tetragonal BeSe in P4_2/mnm, +2% uniaxial deformation along [001], cell otherwise fixed
functional: HSE06
computed band gap E_g: 3.80 eV
experimental value: unstrained BeSe (adamantine, F-43m): band gap = 4.3 eV (300 K)

hexagonal YScB4 in P6/mmm
functional: r2SCAN
computed band gap E_g: 0.00 eV

Cu3N in Pm-3m, +0.75% biaxial strain in the (001) plane
functional: PBEsol+D3(BJ)
computed band gap E_g: 0.23 eV
experimental value: unstrained Cu3N (anti-ReO3, Pm-3m): optical gap = 1.92 eV (UV-vis absorption)

antifluorite K2O
functional: HSE06
computed band gap E_g: 3.09 eV

Sr2N2Cl in C2/c, -1% biaxial strain in the (001) plane
functional: PBEsol
computed band gap E_g: 0.00 eV

CuAl5 in P4/mmm
functional: HSE06
computed band gap E_g: 0.00 eV

triclinic Ba4BiP3O10 in P1
functional: PBEsol
remark: doubtful
computed band gap E_g: 2.31 eV

chalcopyrite CuGaTe2
functional: HSE06
computed band gap E_g: 1.31 eV
experimental value: band gap = 1.24 eV (300 K, p-type)

monoclinic In2Al2SbAs3 in Cm
functional: r2SCAN
computed band gap E_g: 0.76 eV

tetragonal CuZn3 in I4/mmm
functional: HSE03+SOC
computed band gap E_g: 0.00 eV

trigonal MgCd2Zn3Se6 in P3m1
functional: HSE06
computed band gap E_g: 1.91 eV

tetragonal Au2CuSbS4 in I-42m, fixed Ag2CuSbS4 cell
functional: HSE06
computed band gap E_g: 0.00 eV

trigonal AlGa3N2Sb2 in P3m1
functional: r²SCAN-L
computed band gap E_g: 0.00 eV

monoclinic HfSnO4 in C2/c, +1.5% (100) biaxial strain, out-of-plane dimension fixed
functional: optB88-vdW
computed band gap E_g: 3.01 eV

cubic LiZnP in F-43m, biaxial ε_∥ = -3%, (111) plane
functional: HSE06
computed band gap E_g: 1.76 eV
experimental value: unstrained LiZnP (F-43m): band gap = 2.04 eV (direct)

cubic CTe2 in Pa-3, under 3 GPa pressure
functional: B3LYP
computed band gap E_g: 1.57 eV